Computed values

| formula | symmetry | case | theory | E<sub>f</sub> [eV] |
|---|---|---|---|---|
| orthorhombic copper(I) sulfate (Cu<sub>2</sub>SO<sub>4</sub>) | #70 | neutral missing O atom (v<sub>O</sub>), relative to the pure elements, supercell of 28 atoms | rVV10 | 2.5 |
| orthorhombic iron diselenide | - | neutral Se antisite on the Fe site (Se<sub>Fe</sub>), in the iron-rich limit, using a cell of 24 atoms | r2SCAN | 5.1 |
| triclinic aluminum antimonide (AlSb) | #1 | neutral interstitial H atom (H<sub>i</sub>), in the antimony-rich limit, using a cell of 30 atoms | PBEsol | 0.2 |
| cubic AuCdSb | #216 | neutral missing Sb atom (v<sub>Sb</sub>), relative to the pure elements, supercell of 24 atoms | PET-MAD-S 1.6 (machine-learned potential) | 0.8 |